Simulation summary

Crystal; Space group; System; Method; Median free path (heat carriers) [nm]; Median speed (heat carriers) [km/s]; Median lifetime (heat carriers) [ps]
distrontium cerate; Pbam; at T = 300 K; DFT (r2SCAN); 35; 2.7; 11
ZnNiF₄; Cmmm; at T = 300 K; r²SCAN+U; 16; 2.8; 5.0